Simulation summary

At the HLE17 level, In7GaSe5S3 [P3m1] shows a directional harmonic mean hole mass ⟨1/m_h*⟩⁻¹ of 0.467 mₑ. At the r2SCAN+D3(BJ)-ATM+SOC level, C5H3ClN2O2 [P1] (pressurized to 4 GPa) shows a directional harmonic mean hole mass ⟨1/m_h*⟩⁻¹ of 4.249 mₑ. At the DFT-LDA level, lead bromide (PbBr2) [R-3m] (remark: doubtful) shows a directional harmonic mean hole mass ⟨1/m_h*⟩⁻¹ of 1.116 mₑ. At the DFT-LDA level, C2As2F12N2Te4 [P21/c] (remark: doubtful) shows a directional harmonic mean hole mass ⟨1/m_h*⟩⁻¹ of 3.891 mₑ. According to AM05, Ca2CN2H2 [P-3m1] (cell parameters taken from Sr2CN2H2) has a directional harmonic mean hole mass ⟨1/m_h*⟩⁻¹ of 1.397 mₑ, a Hill-averaged shear modulus G_H of 19.21 GPa, a Young's modulus E in the Hill approximation of 45.39 GPa, a c11 of 45.05 GPa and a c12 of 8.46 GPa. At the DFT-LDA level, GaAl5P4As2 [Cm] (+1% biaxial strain in the (001) plane) shows a directional harmonic mean hole mass ⟨1/m_h*⟩⁻¹ of 0.333 mₑ, an elastic strain energy of 1.951 meV/atom and a mean in-plane stress σ_∥ (positive = tensile) of 1.489 GPa. At the optB88-vdW level, half-Heusler TiPtGe [F-43m] shows a directional harmonic mean hole mass ⟨1/m_h*⟩⁻¹ of 0.651 mₑ. At the r²SCAN level, PbTa2O6 [Pmma] shows a directional harmonic mean hole mass ⟨1/m_h*⟩⁻¹ of 1.441 mₑ. According to GGA-PBEsol, CdZnGeO4 [P2/m] has a directional harmonic mean hole mass ⟨1/m_h*⟩⁻¹ of 1.545 mₑ and a median optical transition energy of 8.023 eV. According to r2SCAN+D3(BJ), C10H18Br2N4Te2Sn [P-1] (remark: doubtful) has a directional harmonic mean hole mass ⟨1/m_h*⟩⁻¹ of 2.433 mₑ. According to BEEF-vdW, CdZrSi2O7 [C2] (uniaxial strain ∥ [100]: -4.5%, transverse dimensions constant) has a directional harmonic mean hole mass ⟨1/m_h*⟩⁻¹ of 2.239 mₑ. According to r²SCAN, gallium selenide (Ga2Se3) [P61] has a directional harmonic mean hole mass ⟨1/m_h*⟩⁻¹ of 0.599 mₑ. At the HLE17 level, sodium scandium bismuth oxide (NaSc2BiO6) [R3] (remark: doubtful) shows a directional harmonic mean hole mass ⟨1/m_h*⟩⁻¹ of 5.582 mₑ. According to TPSS, indium scandium nitride (InScN2) [Pmc21] (cell parameters taken from InGaN2) has a directional harmonic mean hole mass ⟨1/m_h*⟩⁻¹ of 1.440 mₑ. At the r2SCAN+SOC level, lanthanum uranium oxide (La6UO12) [R-3] ((0001) in-plane biaxial strain of +1.5%) (remark: doubtful) shows a directional harmonic mean hole mass ⟨1/m_h*⟩⁻¹ of 3.620 mₑ. According to HSE, rubidium lithium molybdenum oxide (RbLiMoO4) [P31c] ((0001) in-plane biaxial strain of +0.5%) (remark: doubtful) has a directional harmonic mean hole mass ⟨1/m_h*⟩⁻¹ of 3.800 mₑ. According to AK13, HfO2 [P42/nmc] (-1.6% uniaxial strain along [110]) (remark: doubtful) has a directional harmonic mean hole mass ⟨1/m_h*⟩⁻¹ of 1.365 mₑ. At the MGGAC level, zirconium molybdenum tungsten oxide (ZrMoWO8) [Cm] (pressurized to 12 GPa) shows a directional harmonic mean hole mass ⟨1/m_h*⟩⁻¹ of 1.796 mₑ. According to BEEF-vdW, Ag4Cd2SnGeS8 [Pm] (pressurized to 1.5 GPa) has a directional harmonic mean hole mass ⟨1/m_h*⟩⁻¹ of 0.402 mₑ. At the GGA-PBEsol level, indium gallium sulfide (InGaS3) [P61] shows a directional harmonic mean hole mass ⟨1/m_h*⟩⁻¹ of 4.304 mₑ. At the r2SCAN+D3(BJ)-ATM level, CCl3F3Ge [C2/m] (remark: doubtful) shows a directional harmonic mean hole mass ⟨1/m_h*⟩⁻¹ of 4.526 mₑ. At the r2SCAN+D3(BJ) level, C6H18AlCl3N2 [Pnma] (remark: doubtful) shows a directional harmonic mean hole mass ⟨1/m_h*⟩⁻¹ of 3.018 mₑ. At the GLLB-SC level, baddeleyite-type TiO2 [P21/c] (uniaxial strain ∥ [010]: +1%) shows a directional harmonic mean hole mass ⟨1/m_h*⟩⁻¹ of 1.167 mₑ. Experiment gives unstrained TiO2 (anatase, I41/amd) a hole mass of 0.8 m_e. At the r2SCAN+rVV10 level, W4SeTe7 [Pm] (uniaxial strain ∥ [100]: +0.8%) (remark: doubtful) shows a directional harmonic mean hole mass ⟨1/m_h*⟩⁻¹ of 1.212 mₑ. At the GLLB-SC level, Ta2SnO6 [C2/c] (-4.5% biaxial strain in the (010) plane, other dimensions held) shows a directional harmonic mean hole mass ⟨1/m_h*⟩⁻¹ of 1.002 mₑ. According to r²SCAN, 2H-AgAlO2 (+3.6% [11-20]/[1-100] shear strain) (remark: doubtful: two programs disagree under PBEsol) has a directional harmonic mean hole mass ⟨1/m_h*⟩⁻¹ of 2.203 mₑ. At the mBEEF level, SnPb3STe3 [P3m1] (remark: doubtful: this method may have relaxed the cell to another structure than the given one) shows a directional harmonic mean hole mass ⟨1/m_h*⟩⁻¹ of 0.621 mₑ. At the GGA-PBEsol level, tetragonal double perovskite Cs2AgAuCl6 shows a directional harmonic mean hole mass ⟨1/m_h*⟩⁻¹ of 0.324 mₑ. According to GGA-PBEsol, tantalum niobium oxide (Ta3NbO10) [Cm] (pressurized to 4 GPa) (remark: doubtful) has a directional harmonic mean hole mass ⟨1/m_h*⟩⁻¹ of 2.111 mₑ. According to DFT-LDA, gallium aluminum phosphide (GaAlP2) [P3m1] ((0001) in-plane biaxial strain of +1%) has a directional harmonic mean hole mass ⟨1/m_h*⟩⁻¹ of 0.346 mₑ, an elastic strain energy of 2.408 meV/atom and a mean in-plane stress σ_∥ (positive = tensile) of 1.964 GPa. According to rVV10, a sheet of C3NH5Cl (remark: doubtful) has a directional harmonic mean hole mass ⟨1/m_h*⟩⁻¹ of 2.832 mₑ. At the vdW-DF3-opt2 level, potassium lithium gallium fluoride (K2LiGaF6) [Fm-3m] (pressurized to 7.5 GPa) (remark: doubtful) shows a directional harmonic mean hole mass ⟨1/m_h*⟩⁻¹ of 2.284 mₑ.